Calculated properties

Task: estimate the rVV10 result for TaNbCSe2 (P3m1).
Answer: lowest q = 0 optical phonon frequency ν_opt (minus sign if imaginary) 100.8 1/cm

Q: What does r2SCAN meta-GGA give for W2N (P63/mmc) (+0.8% biaxial strain in the (0001) plane)?
A: The average volume per atom is 12.3 Å³ per atom.

Task: estimate the r2SCAN meta-GGA result for Ti6PtSn2 (P-62m).
Answer: length of lattice vector a 7.559 Å, c-axis length 3.291 Å, calculated density 7.340 g/cm^3 and mean nearest-neighbour (NN) spacing 2.718 Å

Q: What does DFT-LDA give for CuAg2Sn (C2/m)?
A: The DOS near E_F (about ±0.4 eV) is 0.306 states/eV per atom.